First-principles data

SiH(CH₃)₃* → SiH(CH₃)₂* + CH₃* on Mo(110) precovered with 10.7 O atoms/nm², surface cell area 1.12 nm² | RPBE//rev-vdW-DF2 (remark: the layer has a lower arrangement that the search missed; a lower path, on which other bonds change too, may exist; the clean surface's value is doubtful; further bonds break past the saddle) | E_TS(covered) − E_TS(clean), both relative to the gas phase: 0.59 eV
SiH₄* → SiH₃* + H* step on a RhSi(011) surface (MnP type, b < a < c) terminated by Si and precovered with 15.2 Si atoms per nm², surface cell area 1.58 nm² | r²SCAN+rVV10//rev-vdW-DF2 (remark: the same calculation in rev-vdW-DF2 missed its lab check on clean surfaces' barriers; it binds differently on the clean surface) | E_TS(covered) − E_TS(clean), both relative to the gas phase: 0.71 eV
reaction Co(iPr-dad)2* → Co(CH3CH(CH3)NCHCNCH(CH3)CH3)(iPr-dad)* + H* on Si-terminated CoSi2(111) precovered with 5.4 Cl per nm², 1.49 nm² cell, iPr-dad: 1,4-diisopropyl-1,4-diazabutadiene | RPBE//rev-vdW-DF2 (remark: the barrier may be too high, as the path starts above the reactants' lowest state) | E_TS(covered) − E_TS(clean), both relative to the gas phase: -0.14 eV
reaction Si2H6* → SiH3SiH2* + H* on Si-terminated IrSi(011) (axes b < a < c) precovered with 4.4 PF3 per nm², surface cell area 1.57 nm² | rev-vdW-DF2 (remark: this method missed its lab check on clean surfaces' barriers; the saddle has no imaginary mode on a rigid slab; it binds differently on the clean surface) | E_TS(covered) − E_TS(clean), both relative to the gas phase: 0.03 eV
cleavage of SiH₄* into SiH₃* and H* on the (111) face of Ni/Si-terminated NiSi predosed with 0.6 iPr-dad per square nanometre, 1.54 nm² cell, iPr-dad: 1,4-diisopropyl-1,4-diazabutadiene | r²SCAN+rVV10//rev-vdW-DF2 (remark: the same calculation in rev-vdW-DF2 missed its lab check on clean surfaces' barriers; the clean surface's cell may differ in width; the clean surface's value is doubtful; it binds differently on the clean surface; the top lies below the separated reactants or products) | E_TS(covered) − E_TS(clean), both relative to the gas phase: -0.17 eV
splitting of surface-bound HCOOH into surface-bound HCOO and one hydrogen adatom on ruthenium (0001) precovered with methylcyclopentadienyl at an areal density of 1.9 nm⁻², surface cell area 1.59 nm² | r²SCAN+rVV10//rev-vdW-DF2 (remark: the same calculation in rev-vdW-DF2 missed its lab check on clean surfaces' barriers; the clean surface's cell may differ in width) | E_TS(covered) − E_TS(clean), both relative to the gas phase: -0.02 eV
the reaction SiH2I2* → SiHI2* + H* on Si-terminated tetragonal MoSi2(112) precovered with 6.5 Br per nm², 1.24 nm² cell | RPBE//rev-vdW-DF2 (remark: the layer has a lower arrangement that the search missed; the surface itself rearranges; the layer rearranges into a higher form than its reference, and a lower one may exist; it binds differently on the clean surface) | E_TS(covered) − E_TS(clean), both relative to the gas phase: 2.31 eV
dissociation of adsorbed H₂ into 2 adsorbed H on Al-terminated Al₃Ta(110) precovered with I at 6.5 atoms/nm², surface cell area 1.4 nm² | rev-vdW-DF2 (remark: this method missed its lab check on clean surfaces' barriers; the layer has a lower arrangement that the search missed; the layer rearranges into a higher form than its reference, and a lower one may exist; the saddle is mainly another motion than the bond's breaking; it binds differently on the clean surface) | E_TS(covered) − E_TS(clean), both relative to the gas phase: -0.18 eV
the reaction Rh(CH2CHCH2)(CO)2* → Rh(CH2CHCH)(CO)2* + H* on Rh(211) precovered with 11.2 H per nm², 1.07 nm² cell | optB88-vdW//rev-vdW-DF2 (remark: the same calculation in rev-vdW-DF2 missed its lab check on clean surfaces' barriers; the layer rearranges into a higher form than its reference, and a lower one may exist; it binds differently on the clean surface) | E_TS(covered) − E_TS(clean), both relative to the gas phase: 1.28 eV
reaction Ir(hfac)(CO)2* → Ir(hfac)(CO)* + CO* on Ir(211) precovered with 7.7 NH per nm², 1.82 nm² cell, hfac: hexafluoroacetylacetonate | rev-vdW-DF2 (remark: this method missed its lab check on clean surfaces' barriers; it binds differently on the clean surface; the top lies below the separated reactants or products) | E_TS(covered) − E_TS(clean), both relative to the gas phase: 2.52 eV
elementary reaction TiCl₄* → TiCl₃* + Cl* on the Si-terminated (111) surface of C54-phase TiSi₂ at a preadsorbed H coverage of 17.6 nm⁻², surface cell area 1.36 nm² | rev-vdW-DF2 (remark: this method missed its lab check on clean surfaces' barriers; the layer has a lower arrangement that the search missed; the barrier may be too high, as the path starts above the reactants' lowest state; the surface itself rearranges; the search may have missed a lower arrangement of the layer; may include a further rebuilding of the surface; it binds differently on the clean surface) | E_TS(covered) − E_TS(clean), both relative to the gas phase: 0.88 eV
the reaction Si2Cl6* → SiCl2SiCl3* + Cl* on Ni-terminated δ-Ni2Si(100) (axes b < a < c) precovered with 1.9 PF3 per nm², 1.05 nm² cell | rev-vdW-DF2 (remark: this method missed its lab check on clean surfaces' barriers; the clean surface's value is doubtful) | E_TS(covered) − E_TS(clean), both relative to the gas phase: 0.03 eV
Co(CO)₄* → Co(CO)₃* + CO* on Co/Si-terminated CoSi(100) with 13.7 Si/nm² preadsorbed, surface cell area 1.17 nm² | rev-vdW-DF2 (remark: this method missed its lab check on clean surfaces' barriers; the saddle has no imaginary mode on a rigid slab; the surface itself rearranges; the clean surface's value is doubtful) | E_TS(covered) − E_TS(clean), both relative to the gas phase: 0.72 eV
reaction TiF4* → TiF3* + F* on Al-terminated γ-TiAl(110) precovered with 8.8 CH3 per nm², surface cell area 1.37 nm² | r²SCAN+rVV10//rev-vdW-DF2 (remark: the same calculation in rev-vdW-DF2 missed its lab check on clean surfaces' barriers; the layer has a lower arrangement that the search missed; the barrier may be too high, as the path starts above the reactants' lowest state; the surface itself rearranges; the layer rearranges into a higher form than its reference, and a lower one may exist; the search may have missed a lower arrangement of the layer; may include a further rebuilding of the surface; the layer is metastable; the slab's lower magnetic state isn't used) | E_TS(covered) − E_TS(clean), both relative to the gas phase: 0.54 eV
reaction RuCl₄* + H* → RuCl₃* + HCl* on Al-terminated RuAl(100) precovered with 16.7 H per nm², surface cell area 1.07 nm² | RPBE//rev-vdW-DF2 (remark: the barrier may be too high, as the path starts above the reactants' lowest state; the layer rearranges into a higher form than its reference, and a lower one may exist; only an estimate, as no saddle converged; the clean surface's value is doubtful; further bonds break past the saddle) | E_TS(covered) − E_TS(clean), both relative to the gas phase: 1.81 eV
Ti(CH₃)Cl₃* dissociation to Ti(CH₂)Cl₃* + H* over Al-precovered, Al-terminated Al₃Ti(110) (17.1 adatoms/nm²), surface cell area 1.4 nm² | rev-vdW-DF2 (remark: this method missed its lab check on clean surfaces' barriers; the clean surface was searched harder than the layer; DFT didn't follow the whole path) | E_TS(covered) − E_TS(clean), both relative to the gas phase: 0.76 eV